Calculations on cubic CaLaCoGa intermetallic in F4̄3m with HSEsol (remark: not the ground state) yield a calculated band gap of 0.00 eV. Calculations on tetragonal BeCdGe₂P₄ in I4̄ with PET-OMAD-S (machine-learned potential) yield a transverse speed of sound in a polycrystal of 3.227 km/s and an elastic Debye temperature of 396.7 K. Calculations on orthorhombic Au₆LiAg intermetallic in Cmmm with DFT (PBEsol) (remark: doubtful: it relaxed to a cell whose proportions differ from the given one's by over 8%) yield a calculated band gap of 0.00 eV. With HSE06 hybrid DFT, we obtain for cubic Sn₇Pb intermetallic in P4̄3m a formation energy of 0.04 eV per atom. With TPSS, we obtain for tetragonal Cs₂BaH₄ (cesium barium hydride) in I4/mmm a calculated smallest direct gap of 2.852 eV. Calculations on tetragonal ZrTaAg intermetallic in P4/nmm with HISS yield a calculated band gap of 0.00 eV. Calculations on Fr2MoAgI6 in Fm-3m with optPBE-vdW yield a Poisson's ratio (Hill average) of 0.326, a longitudinal speed of sound in a polycrystal of 2.394 km/s, a transverse speed of sound in a polycrystal of 1.216 km/s and an elastic Debye temperature of 117.3 K. With HSE06 hybrid DFT, we obtain for cubic NbCo₄Al intermetallic in F4̄3m a lowest optical phonon at the zone centre (negative if imaginary) of -35.52 cm⁻¹.